{"formula": "ZnGaInO4", "sg": "P2/m", "case": "Mg(Zn), Ga and Zn ordered in rows, charge 0, atom: O with 2 Ga at 1.87 to 2.16 Å, 1 Mg at 1.97 Å and 1 Zn at 1.98 Å, 2.0 Å from the defect", "xc": "r2SCAN ΔSCF", "remark": "such values missed their lab check", "oxygen 1s core-electron binding energy minus its value at the same site in the defect-free lattice [eV]": -0.10, "O 1s BE shift referenced to the mean over O sites in the pristine host [eV]": -0.03, "initial-state component of the oxygen 1s XPS chemical shift, referenced to the same crystallographic site in the defect-free host [eV]": -0.27, "ΔEB(O 1s) due to final-state effects (vs. the same site in the pristine host) [eV]": 0.17}
{"formula": "amorphous SiO2 with 4.1 Si-CH3 groups/nm²", "case": "O atom (bonded to C and Si of the surface) of reacted atomic O (turned into CH3O (with CH3 from the slab, on Si)), θ = 0.69 nm⁻²", "xc": "PBEsol ΔSCF on r2SCAN+rVV10 geometries", "remark": "not checked against measurements; one small patch, and a learned potential made the glass; other products may be lower", "O 1s CLS relative to O coordinated to 2 H in an isolated H2O molecule [eV]": -2.58}
{"formula": "SiO2 layer on the (001) surface of silicon", "case": "O atom (bonded to 1 Si at 1.55 Å; 2.9 Å from the defect's centre; 3.7 Å into the amorphous SiO2 from the interface) at a Si dangling bond (backed by three O) with added O (charge -1; 3.0 Å into the amorphous SiO2 from the interface) in a stack", "xc": "HSE06 ΔSCF", "remark": "atoms' shifts narrowly missed their lab check; one small model of the interface; a bond of the stack has broken", "O 1s core-level shift with respect to the mean binding energy in the interior of a-SiO2 without the defect [eV]": -4.27}